{"formula": "the gas-phase dissociation BH(NH3)⁺ → B(NH3)⁺ + H", "xc": "ωB97M-V//ωB97X-D3(BJ)", "remark": "not checked against measurements", "dissociation energy (T = 0 K) [eV]": 3.20}
{"formula": "gaseous BeCl2⁺", "case": "doublet, cation of: beryllium dichloride", "xc": "ωB97X-D3(BJ)", "shortest Be–Cl bond length (central atom to ligand) [Å]": 1.759, "maximum Be–Cl distance (central atom to ligand) [Å]": 1.933, "angle subtended at Be by two Cl atoms [°]": 180}
{"formula": "the reaction Ni(CH2CHCH2)(Cp)* → Ni(Cp)* + CH2CHCH2* on Al/Ni-terminated NiAl(110)", "xc": "RPBE//rev-vdW-DF2", "remark": "DFT didn't follow the whole path; the reactant is unbound in this method, so this means little", "E_TS − E_IS, with the adsorbed reactant as initial state [eV]": 1.82}
{"formula": "clean TiN(100)", "case": "ordered monolayer of the phosphonic acid C2H7O3P (R-PO(OH)2 → RPO3H* + ½ H2, R = ethyl), packing density 4.48 molecules/nm², 2 per supercell", "xc": "optB88-vdW on rev-vdW-DF2 geometries", "remark": "not checked against measurements", "average reaction energy per adsorbate (uncoated surface and gas as reference, negative = favourable) [eV]": -3.45}
{"formula": "perovskite-type SrTiO3 in which hafnium replaces 1 of the titanium atoms in 4 formula units", "case": "(001)-oriented film under +1% biaxial strain, space group P1, pseudocubic setting with a ≤ b", "xc": "PBEsol on r2SCAN+rVV10 geometries", "remark": "not checked against measurements; for one orientation of the dopants", "mean Born effective charge Z*_aa of Ti [e]": 6.22, "average Z*_bb(Ti) [e]": 6.23, "mean titanium Born dynamical charge along c [e]": 6.47, "mean Born effective charge Z*_aa of O [e]": -2.93, "average Z*_bb(O) [e]": -2.94, "mean oxygen Born dynamical charge along c [e]": -3.00}
{"formula": "Ag⁻ production from gas-phase AgH by electron attachment with H atom loss", "xc": "B2GP-PLYP-D3(BJ)//ωB97X-D3(BJ)", "remark": "not checked against measurements", "reaction threshold energy from thermochemistry at 0 K [eV]": 1.00}
{"formula": "Ta at the coincidence interface of Mo(001) with TiN(001)", "case": "one solute atom per 0.79 nm², matched at 8:9 surface cells, rotated by 45°, TiN strained by -0.7% and -0.7%", "xc": "DFT (PBEsol)", "remark": "not checked against measurements; an idealized interface, with no sites tried inside the TiN", "ΔE_seg for the most stable segregation site, bulk Mo substitutional reference (negative = attractive) [eV]": -0.39}
{"formula": "gas-phase reaction CH3CH2SH + SiH(NH2)3 → H2 + Si(NH2)3(SCH2CH3)", "case": "second reactant: a molecular model of a hydride on nitride; surface modeled: silicon nitride", "xc": "ωB97M-V//ωB97X-D3(BJ)", "remark": "not checked against measurements", "Δ_rH(298 K) [kJ mol⁻¹]": -55.0, "Gibbs free energy change for the reaction at 100 °C and 1 bar [kJ mol⁻¹]": -32.2, "Gibbs free energy change for the reaction at 200 °C and 1 bar [kJ mol⁻¹]": -25.9, "Gibbs free energy change for the reaction at 300 °C and 1 bar [kJ mol⁻¹]": -20.0, "Gibbs free energy change for the reaction at 400 °C and 1 bar [kJ mol⁻¹]": -14.2}